{"compound": "Cr2F3Cl3", "space_group": "R3, No. 146", "system": "atomically thin sheet, 1 ML", "method": "rev-vdW-DF2", "energy of formation [eV per atom]": -1.86}
{"compound": "Zn6Se2STe3", "space_group": "P31m, No. 157", "method": "WC", "energy of formation [eV per atom]": -0.45}
{"compound": "Al2Ga4Se3S3", "space_group": "Cm", "method": "r2SCAN+D3(BJ)", "energy of formation [eV per atom]": -0.83}
{"compound": "MgAu2Al", "space_group": "P63/mmc, No. 194", "method": "GGA-PBE", "energy of formation [eV per atom]": -0.52}
{"compound": "Ni3Sn2Sb2", "space_group": "C2/m, No. 12", "method": "r²SCAN", "remark": "doubtful: it includes the strain energy of another functional's geometry", "energy of formation [eV per atom]": -0.14}
{"compound": "Hg2SSe", "space_group": "P3m1, No. 156", "method": "DFT-LDA", "remark": "doubtful: it includes the strain energy of another functional's geometry", "energy of formation [eV per atom]": -0.16}
{"compound": "Ba2Ca2Hf3TiO12", "space_group": "P-4, No. 81", "method": "MACE-MPA-0 (machine-learned potential)", "energy of formation [eV per atom]": -3.42}
{"compound": "CsCl-type MnV", "method": "PET-OMat-S (machine-learned potential)", "energy of formation [eV per atom]": -0.31}
{"compound": "InGaSe2", "space_group": "P3m1, No. 156", "method": "PBE+D3(BJ)", "energy of formation [eV per atom]": -0.49}
{"compound": "CaMg2S3O12", "space_group": "P63/m", "method": "DFT-LDA", "remark": "doubtful: it includes the strain energy of another functional's geometry", "energy of formation [eV per atom]": -2.35}
{"compound": "VW2N3", "space_group": "Amm2", "method": "PET-OMat-S (machine-learned potential)", "energy of formation [eV per atom]": -0.59}
{"compound": "InGa3Se4", "space_group": "Cm, No. 8", "system": "atomically thin sheet, 1 ML", "method": "r2SCAN+D3(BJ)", "energy of formation [eV per atom]": -0.61}
{"compound": "Ga2Al4P3Sb3", "space_group": "Pm, No. 6", "method": "PBE+D3(BJ)", "energy of formation [eV per atom]": -0.22}
{"compound": "ZrTiSi4", "space_group": "F222", "method": "GGA-PBEsol", "energy of formation [eV per atom]": -0.63}
{"compound": "GeSb2Se4", "space_group": "R3m, No. 160", "system": "atomically thin sheet, 1 ML", "method": "r²SCAN", "remark": "doubtful: it includes the strain energy of another functional's geometry", "energy of formation [eV per atom]": -0.21}
{"compound": "CoRuPt2Ni4Si8", "space_group": "Cm", "method": "MS2", "remark": "doubtful: it includes the strain energy of another functional's geometry", "energy of formation [eV per atom]": -0.40}
{"compound": "Be2Zn2Se3Te", "space_group": "Pmm2, No. 25", "method": "SevenNet-l3i5 (machine-learned potential)", "energy of formation [eV per atom]": -0.65}
{"compound": "InAl2N3", "space_group": "Cmc21", "method": "r2SCAN+D3(BJ)", "energy of formation [eV per atom]": -1.16}
{"compound": "Bi4Sb2Te9", "system": "atomically thin sheet", "method": "LAK", "remark": "doubtful: it includes the strain energy of another functional's geometry", "energy of formation [eV per atom]": -0.06}
{"compound": "Ta2Nb2As4SbP3", "space_group": "Cm", "method": "GGA-PBEsol", "energy of formation [eV per atom]": -0.57}
{"compound": "GeSiO4", "space_group": "I-4, No. 82", "method": "PBE+D3(BJ)", "remark": "doubtful: it includes the strain energy of another functional's geometry", "energy of formation [eV per atom]": -2.12}
{"compound": "TlIn3S4", "space_group": "I-42m, No. 121", "method": "r²SCAN", "energy of formation [eV per atom]": -0.41}
{"compound": "SnMoS2Se2", "space_group": "Cm, No. 8", "system": "atomically thin sheet, 1 ML", "method": "PBE+D3(BJ)", "energy of formation [eV per atom]": -0.26}
{"compound": "alpha-TiCl3", "space_group": "R-3", "measured": "formation enthalpy = -172.5 kcal/mol, or -1.87 eV/atom (BiI3 type, 298 K)", "method": "optB86b-vdW", "remark": "doubtful: it includes the strain energy of another functional's geometry", "energy of formation [eV per atom]": -1.83}